First-principles data

Crystal	Symmetry	Theory	Remark	FeCoPd₂P₂–FeCoPd₂As₂ mixing energy (P4̄m2 endmembers as reference) [meV/atom]
Fe2Co2Pd4As3P	Fmm2	OFR2	doubtful: it includes the strain energy of another functional's geometry	-6.465